{"compound": "MgZr3Rh4", "space_group": "R-3m", "system": "(11-20) surface, 11.4 Å film", "method": "vdW-DF-cx", "density of states within about 0.2 eV of the Fermi energy [states/eV per atom]": 0.555}
{"compound": "Ta5Cr(010) surface", "space_group": "Cmmm", "system": "13.6-Å-thick slab", "method": "r²SCAN", "density of states within about 0.2 eV of the Fermi energy [states/eV per atom]": 1.193}
{"compound": "Y3Bi2S", "space_group": "P-3m1", "method": "HSEsol", "density of states within about 0.2 eV of the Fermi energy [states/eV per atom]": 0.270}
{"compound": "Ti2NbCo3(001) surface", "space_group": "Imma", "system": "5.9-Å-thick slab", "method": "HSE06", "density of states within about 0.2 eV of the Fermi energy [states/eV per atom]": 0.628}
{"compound": "Ti2AlC(11-20) surface", "space_group": "R3m", "system": "4.5-Å-thick slab", "method": "PBEsol", "density of states within about 0.2 eV of the Fermi energy [states/eV per atom]": 0.922}
{"compound": "Y3PBi2", "space_group": "P-3m1", "system": "(10-10) surface, 10.9 Å film", "method": "PBEsol", "density of states within about 0.2 eV of the Fermi energy [states/eV per atom]": 0.453}
{"compound": "Nb5Sn", "space_group": "Cmmm", "system": "(100) surface, 4.6 Å film", "method": "r2SCAN+SOC", "density of states within about 0.2 eV of the Fermi energy [states/eV per atom]": 0.799}
{"compound": "Al2Cu(010) surface", "space_group": "P21/m", "system": "9.7-Å-thick slab", "method": "PBEsol", "remark": "doubtful", "density of states within about 0.2 eV of the Fermi energy [states/eV per atom]": 0.302}